Calculated properties

MS2 predicts that ordered TaMo₀.₅W₀.₅N (P2₁/m) (2 + 2 superlattice) (remark: doubtful: it includes the strain energy of another functional's geometry) has a formation energy from the elements of -0.78 eV per atom.
RPA@r2SCAN gives ZrScN₂ (P4/mmm) a formation energy from the elements of -2.00 eV per atom.
DFT (PBEsol) predicts that ordered Hf₀.₅Zr₀.₅In₃ (I4mm) (1 + 1 superlattice) has a formation energy from the elements of -0.24 eV per atom.
MACE-MPA-0 (machine-learned potential) gives InZr₂N (R3̄m) a formation energy from the elements of -1.09 eV per atom.
vdW-DF-C09 predicts that La2Pd2Ga4SiGe (Pmn21) (2 + 2 superlattice) (remark: doubtful: it includes the strain energy of another functional's geometry) has a formation energy from the elements of -0.74 eV per atom.
DFT-LDA predicts that MoNbTaZrS₈ (Pm) (2 + 2 superlattice) (remark: doubtful: it includes the strain energy of another functional's geometry) has a formation energy from the elements of -1.39 eV per atom.
PET-OMat-S (machine-learned potential) gives Ag₂Mg₃Sr (P6/mmm) a formation energy from the elements of -0.23 eV per atom.
DFT-LDA gives Hg4SrBiAs (R3m) (1 + 1 superlattice) (remark: doubtful: it includes the strain energy of another functional's geometry) a formation energy from the elements of -0.21 eV per atom.